formula, symmetry, system, theory, remark, result, experimental value
Ti-Al compound TiAl2, No. 65, at 6 GPa, DFT (r2SCAN), -, longest distance from Ti to its first shell of neighbours 2.939 Å; change in volume -4.555 %, -
Ni-Ag-Cu-Al compound NiAgCuAl, No. 47, +3% biaxial strain in the (001) plane, DFT-PBEsol, doubtful, energy relative to the unstrained cell 13.01 meV/atom, -
AuGaSnSe4 (gold gallium tin selenide), No. 82, -, DFT-PBEsol, -, volume 25.6 Å³ per atom, -
Ni-Au-Al compound Ni2AuAl, No. 123, -, MS1, -, formation energy -0.36 eV per atom, -
AuSnBi, Fddd, -, DFT-PBEsol, -, volume 24.5 Å³ per atom, -
Ca-La-In compound CaLaIn4, No. 216, -, hybrid DFT (HSE06), -, bulk modulus 50 GPa, -
C2N2O6S2, No. 15, at 1.5 GPa, rVV10, -, lowest optical phonon at the zone centre (negative if imaginary) 60.84 cm⁻¹, -
C6H4S4, No. 14, at 6 GPa, r²SCAN+D3(BJ), -, calculated band gap 0.88 eV, -
Al-Co compound AlCo, No. 62, -, HISS, -, volume 11.3 Å³ per atom, -
Ag2ZnGeS4, I-42m, -, DFT-PBEsol, without LO-TO splitting, highest zone-center phonon 371 cm⁻¹, -
carbon oxysulfide, No. 160, -, r²SCAN+rVV10, -, volume 19.8 Å³ per atom, -
SnCd3Se4 (tin cadmium selenide), No. 13, -, DFT-PBEsol, -, volume 23.3 Å³ per atom, -
Ti2NbB4, Immm, -, WC, -, density of states within about 0.2 eV of the Fermi level 0.310 states/eV per atom, -
C2HgN2, No. 122, -, mBJ, -, calculated smallest direct gap 6.090 eV, -
Sc6SiTe4S, No. 12, -, PET-MAD-S 1.6 (machine-learned potential), -, formation energy -1.39 eV per atom, -
stannic oxide, No. 62, -, DFT-PBEsol, -, calculated band gap 1.04 eV, SnO2 (phase not stated): band gap 3.6 eV (macroscopic bulk)
carbon dioxide, No. 205, at 2 GPa, rev-vdW-DF2, -, electron effective mass 0.75 electron masses, -
Sc2NiAlO6 (scandium nickel aluminum oxide), No. 146, -, v2-sregTM, -, magnetic moment 0.10 μB per atom, -
SnGe3Pb6, No. 44, -, PET-MAD-S 1.6 (machine-learned potential), -, volume 35.0 Å³ per atom, -
C4H5F2NO2, No. 14, at 3 GPa, HSE06+D3(BJ), -, electron effective mass 2.68 electron masses, -
gray As, R-3m, +2% uniaxial strain along [1-100], vdW-DF3-opt2, -, "energy relative to the unstrained cell 2.213 meV/atom; uniaxial stress, positive in tension 1.672 GPa", -
FeNi2Au, R-3m, -, DFT-PBEsol, -, magnetic moment 0.97 μB per atom, -
Ce-Co-Zn compound Ce3Co2Zn2, No. 12, -, DFT (r2SCAN), -, density of states within about 0.2 eV of the Fermi level 1.506 states/eV per atom, -
CaNiSi2 (calcium nickel silicide), No. 63, -, TM, -, formation energy -0.63 eV per atom, -
dinickel germanide, No. 189, -, PBEsol+DMFT, -, largest lasting moment of a d shell in the paramagnet 0.043 μB; largest instantaneous moment of a d shell 0.982 μB; mass enhancement of the quasiparticles 1.303, -
KIrF6, R-3m, -, SevenNet-0 (machine-learned potential), -, bulk modulus 16 GPa, -
Mg2HgZn2Te5 (magnesium mercury zinc telluride), No. 119, -, PET-MAD-S 1.6+D3(BJ) (machine-learned potential), -, elastic constant C44 22.75 GPa; Poisson's ratio (Hill average) 0.325; longitudinal speed of sound in a polycrystal 3.455 km/s; transverse speed of sound in a polycrystal 1.761 km/s; elastic Debye temperature 186.5 K, -
YbPdAs (ytterbium palladium arsenide), No. 189, at 2 GPa, DFT (r2SCAN), "doubtful: the pseudopotential, basis or grid may have caused an error", change in volume -1.942 %, -
TaNb6WC4 (tantalum niobium tungsten carbide), No. 156, +1% biaxial strain in the (0001) plane, DFT (r2SCAN), -, lattice constant a 3.153 Å; lattice constant c 19.59 Å; density 9.556 g/cm³; mean distance to the nearest neighbour 2.191 Å; shortest distance from W to its first shell of neighbours 2.144 Å; longest distance from W to its first shell of neighbours 2.144 Å, -
Cu3AgSn2S4Se2, P1, -, LC-ωPBE, -, calculated band gap 5.16 eV, -
Mg2SrP2O8, No. 160, -, DFT (r2SCAN), -, calculated band gap 4.53 eV, -
SiH2ClI, No. 33, -, HSE06+D3, -, volume 26.3 Å³ per atom, -